Compound & Symmetry & System & Functional & Remark & Surface energy [J/m²] \\
\hline
Tl2HgSnTe4 & I-42m & (100) surface, 4.2 Å film & optB88-vdW & doubtful: it includes the strain energy of another functional's geometry & 0.32 \\
Al6CoCu2Rh & P3m1 & (11-20) facet, d_slab = 6.1 Å & PBEsol & - & 1.67 \\
hexagonal MgRuAs & P-62m & (10-10) slab, 5.8 Å film & PBEsol & - & 1.55 \\
tetragonal NbWO$_{4}$ & I4$_{1}$md & (110) slab, 9.8 Å film & HISS & doubtful: it includes the strain energy of another functional's geometry & 1.14 \\
CaCoPdGe2 & I-4m2 & (100) surface, 4.1 Å film & HSE06 & doubtful: it includes the strain energy of another functional's geometry & 1.16 \\
monoclinic HfV$_{2}$O$_{6}$ & C2/m & (110) slab, 9.7 Å film & HSE06 & - & 0.94 \\
tetragonal Sc$_{2}$Cu$_{2}$Bi & P4/mbm & (101) slab, 10.0 Å film & vdW-DF3-opt2 & doubtful: it includes the strain energy of another functional's geometry & 1.36 \\
tetragonal SrAg$_{2}$GeSi & I4mm & (100) slab, 4.4 Å film & PBEsol & - & 1.02 \\